Computed values

MACE-MPA-0 (machine-learned potential) gives orthorhombic AgCuPt6Zn (Fmm2, No. 42) a bulk modulus of 192 GPa.
GGA-PBEsol gives tetragonal Hf2RhZn (P4/mmm, No. 123) a bulk modulus of 154 GPa.
r²SCAN gives orthorhombic CaS2 (Immm, No. 71) a bulk modulus of 49 GPa.
GGA-PBEsol predicts that monoclinic Ag2Ca2CuNi7 (Pm, No. 6) has a bulk modulus of 133 GPa.